HfFe6Ge6 in P6/mmm, -1.6% biaxial strain in the (10-10) plane
functional: AM05
total magnetic moment per atom: 0.55 μB/atom

MgIr2CoC in P4/mmm
functional: DFT-PBEsol
total magnetic moment per atom: 0.07 μB/atom

YFeIn5 in P4/mmm
functional: DFT-PBEsol
total magnetic moment per atom: 0.00 μB/atom

Ti-Cr-Ir-Zn compound TiCrIrZn in F-43m, uniaxial strain ε = -3% along [001]
functional: optB88-vdW
total magnetic moment per atom: 0.73 μB/atom